{"compound": "Pa2NiSbP", "space_group": "#194", "method": "DFT (r2SCAN)", "ΔE vs. competing phases [meV per atom]": 56, "DOS at EF [per eV per atom]": 0.15}
{"compound": "Na2TiF6", "space_group": "P321", "method": "DFT (r2SCAN)", "magnetic moment [μB/atom]": 0.00}
{"compound": "K3Pb13", "space_group": "#202", "method": "DFT (r2SCAN)", "volume [Å^3/atom]": 38.7}
{"compound": "NaRuGe", "space_group": "#121", "method": "DFT (r2SCAN)", "theoretical density [g/cm3]": 5.78, "ΔE vs. competing phases [meV per atom]": 50, "cohesion energy [eV per atom]": 3.88, "DOS at EF [per eV per atom]": 0.64}
{"compound": "Fe4Co2SiAs", "space_group": "#166", "method": "DFT (r2SCAN)", "formation energy per atom [eV per atom]": -0.17}
{"compound": "KNa3TeO5", "space_group": "#12", "method": "r2SCAN+rVV10", "formation energy per atom [eV per atom]": -1.69}
{"compound": "Pd(OH)2", "space_group": "#164", "method": "r2SCAN+rVV10", "maximum magnetic moment on an individual atom [μB]": 1.28, "saturation magnetisation μ_0M_s [T]": 0.00, "FM stabilisation energy against the most favourable competing order [meV per magnetic atom]": -41}
{"compound": "CsBaAl2Si2", "space_group": "#164", "method": "DFT (r2SCAN)", "theoretical density [g/cm3]": 3.47, "ΔE vs. competing phases [meV per atom]": 41, "cohesion energy [eV per atom]": 3.47, "DOS at EF [per eV per atom]": 0.31}
{"compound": "LiFe2NbO6", "space_group": "#146", "method": "r2SCAN+U", "volume [Å^3/atom]": 10.4}
{"compound": "K3CrO4", "space_group": "I-42m", "method": "DFT (PBE)", "formation energy per atom [eV per atom]": -1.83}
{"compound": "Ni2(OH)4·H2O", "space_group": "#1", "method": "r2SCAN+rVV10", "volume [Å^3/atom]": 8.8}
{"compound": "BeMnO3", "space_group": "#167", "method": "r2SCAN+U", "shear modulus μ [GPa]": 150, "elastic modulus (E) [GPa]": 372}
{"compound": "GdMgCu2", "space_group": "Fm-3m", "method": "DFT (r2SCAN)", "shear modulus μ [GPa]": 22, "elastic modulus (E) [GPa]": 60}
{"compound": "ThO(TeO3)", "space_group": "#11", "method": "r2SCANh", "formation energy per atom [eV per atom]": -2.54}
{"compound": "Tl2SiS3", "space_group": "#2", "method": "DFT (r2SCAN)", "volume [Å^3/atom]": 27.2}
{"compound": "cubic double perovskite Ba2TmTaO6", "method": "DFT (PBE)", "volume [Å^3/atom]": 15.1}
{"compound": "NaC8", "space_group": "#10", "method": "r2SCAN+rVV10", "theoretical density [g/cm3]": 2.03, "cohesion energy [eV per atom]": 6.95, "DOS at EF [per eV per atom]": 0.235}
{"compound": "OsMoCl8", "space_group": "#3", "method": "r2SCAN+U", "maximum magnetic moment on an individual atom [μB]": 1.86, "saturation magnetisation μ_0M_s [T]": 0.00, "FM stabilisation energy against the most favourable competing order [meV per magnetic atom]": -39.4}
{"compound": "LuHf2TaO8", "space_group": "#1", "method": "hybrid DFT (HSE06)", "calculated E_gap [eV]": 5.20}
{"compound": "CrAu3", "space_group": "#221", "method": "DFT (PBE)", "maximum magnetic moment on an individual atom [μB]": 3.79, "saturation magnetisation μ_0M_s [T]": 0.75, "absolute value of the spin polarization at EF [%]": 7, "FM stabilisation energy against the most favourable competing order [meV per magnetic atom]": 37}
{"compound": "Au2ZnAl", "space_group": "#123", "method": "DFT (PBE)", "formation energy per atom [eV per atom]": -0.17}
{"compound": "SmPdCd", "space_group": "P-62m", "method": "DFT (r2SCAN)", "formation energy per atom [eV per atom]": -0.73}
{"compound": "NaPt3TlPb", "space_group": "#194", "method": "r2SCAN+rVV10", "volume [Å^3/atom]": 21.5}
{"compound": "TlWOCl4", "space_group": "#12", "method": "r2SCAN+U+rVV10", "formation energy per atom [eV per atom]": -1.34}